DFT results

r2SCAN+rVV10 gives zinc-doped ZrO₂ in the polar Pca2_1 phase, Zn on 3.12% of cation sites with compensating V_O on 1.56% of O sites (film constrained in plane to the (111) net of the polar phase, biaxially strained by 0%, own lowest-energy orientation, alloy modeled by one Zr₃₁ZnO₆₃ SQS) a Zn effective coordination number of 5.0, an average first-shell bond length of Zn of 2.084 Å, a Zr effective coordination number of 6.7, an average first-shell bond length of Zr of 2.143 Å, an O effective coordination number of 3.4 and an average first-shell bond length of O of 2.141 Å.